Simulation summary

Ta3Nb5Si6 in Amm2 / r2SCAN meta-GGA / energy of formation -0.36 eV/atom
Cu4GaP10 in R3m, neutral Cu vacancy (4-fold site), 30-atom cell, from the pure elements / HSE06 hybrid DFT (remark: doubtful: it includes the strain energy of another functional's geometry) / defect formation energy 2.31 eV
SrMg2Zn2 in I4/mmm, neutral Sr_Zn, pure-element reservoirs, 25-atom supercell / HSE06 hybrid DFT (remark: doubtful: it includes the strain energy of another functional's geometry) / defect formation energy 2.16 eV
MgHfPtPd in F-43m / DFT (PBEsol) / energy of formation -0.86 eV/atom
Hf2CoAu (010) surface in P2_1/m, t_film = 8.3 Å / SevenNet-l3i5 (machine-learned potential) / surface energy 1.32 J/m2
NiCu2Sb4 in C2/m / DFT (PBEsol) (remark: doubtful: the cells may differ in a second way, such as a distortion that only some of them made, so their differences needn't come from the stated change) / density of states within about 0.4 eV of the Fermi level 0.458 states/eV per atom
Y8GaSe4S3 in R-3m / WC / density of states within about 0.4 eV of the Fermi level 0.371 states/eV per atom
LaGa2Si2 (11-20) surface in P-3m1, t_film = 12.8 Å / r2SCAN+SOC / work function 3.76 eV
Tl4ZrTe4 (110) surface in C2/m, t_film = 12.1 Å / HISS+SOC / theoretical band gap 1.39 eV
In8PAs3Sb4 in Pm, neutral As_Sb (site 4 of 4), pure-element reservoirs, 32-atom supercell / rMS-RPBEl (remark: doubtful: it includes the strain energy of another functional's geometry) / defect formation energy -0.33 eV
Ti4Ru5Si in P4/mmm / HSE06 hybrid DFT / density of states within about 0.2 eV of the Fermi level 0.118 states/eV per atom
Ta3Ru in Fm-3m / TASK / density of states within about 0.2 eV of the Fermi level 0.564 states/eV per atom / mean Fermi velocity 5.474 10⁵ m/s